When one impact of a neutral 15 eV Ar atom on clean β-Si3N4 (0001) surface after reconstruction (0 K slab, normal-incidence trajectory whose line lies 1.78 Å from N 0.8 Å under the top and 0.46 Å from Si 1.9 Å under the top) is calculated with r2SCAN molecular dynamics (remark: one trajectory, not a mean), the kinetic energy of the atoms that stay (at the run's end, after 203 fs) is 2.74 eV, the gain in potential energy (at the run's end, after 203 fs) is 2.24 eV and the energy carried off by the damping that stands for the surrounding solid (at the run's end, after 203 fs) is 5.97 eV.

We ran r2SCAN molecular dynamics on one impact of a neutral 25 eV H atom on adsorbate-free amorphous Al2O3 (impinging along the normal, 0.1 Å from the highest Al atom, its line 0.10 Å from an Al 0.5 Å down from the top and 1.69 Å from an O at the top, 0 K slab) (remark: one trajectory, not a mean; a learned potential made the glass) and found that its kinetic energy of the atoms that stay (at the run's end, after 88 fs) is 1.35 eV, its gain in potential energy (at the run's end, after 88 fs) is 1.70 eV and its energy carried off by the damping that stands for the surrounding solid (at the run's end, after 88 fs) is 0.06 eV.

When one impact of a neutral 50 eV Ar atom on p(2×2) buckled-dimer model of the bare Si0.5Ge0.5(100) surface (incident at 55° from the normal, on a line that passes 1.65 Å from Ge at the top and 1.99 Å from Ge 1.5 Å below the top, slab at 0 K) is calculated with r2SCAN molecular dynamics (remark: one trajectory, not a mean), the kinetic energy of the atoms that stay (at the run's end, after 555 fs) is 3.35 eV, the gain in potential energy (at the run's end, after 555 fs) is 5.90 eV and the energy carried off by the damping that stands for the surrounding solid (at the run's end, after 555 fs) is 5.92 eV.

When one impact of a neutral 25 eV Cl atom on Si(100)-2×1 fully covered by F-Si-Si-F dimers (normal incidence, impact parameter 1.31 Å to Si (2.5 Å below the top) and 0.63 Å to another Si (3.9 Å below the top), slab at 0 K) is calculated with r2SCAN molecular dynamics (remark: one trajectory, not a mean), the kinetic energy of the atoms that stay (at the run's end, after 377 fs) is 5.55 eV, the gain in potential energy (at the run's end, after 377 fs) is 9.16 eV and the energy carried off by the damping that stands for the surrounding solid (at the run's end, after 377 fs) is 10.10 eV.